First-principles data

1. ordered Mg0.5Zn0.5Se (space group No. 156): PBEsol lowest optical-branch frequency at the BZ center (negative for an imaginary mode) 49.44 1/cm, average high-frequency dielectric constant 5.979, linear CTE α_avg (300 K) 5.517 ppm/°C, CTE perpendicular to c at 300 K 7.623 ppm/°C, CTE ∥ c at 300 K 1.304 ppm/°C, Grüneisen parameter at 300 K 0.570